formula & symmetry & method & onset of strong absorption (10 per μm) [eV] & reflectance at 589 nm [%] & refractive index at 589 nm & extinction coefficient at 589 nm & refractive index at 193 nm & extinction coefficient at 193 nm \\
\hline
BaLuCuS$_3$ & Cmcm, No. 63 & GGA-PBEsol & 2.953 & 26.15 & 3.089 & 0.112 & 2.272 & 1.667 \\